InGaZnO4 (R3m) with W on 4% of the In sites (4.9×10²⁰ cm⁻³), crystal with Ga and Zn in separate layers, periodic array of neutral dopants, at the undoped r2SCAN lattice, site symmetry 3m, no spin-orbit coupling; TASK on r²SCAN geometries (remark: not checked against measurements; dopant states pin the Fermi level, so the carrier count is an estimate); CBM weight on W 14 %; conduction band edge spin splitting (minority minus majority) 0.086 eV
Zn2SnO4 (P4122) with 6.25% of the Zn sites occupied by W (1.5×10²¹ cm⁻³), dopants: neutral and periodic, site neighbors: 6 O, lattice: undoped r2SCAN, site symmetry: 2, SOC: off; LAK on r²SCAN geometries (remark: not checked against measurements); CBM weight on W 13 %; conduction band edge spin splitting (minority minus majority) 0.124 eV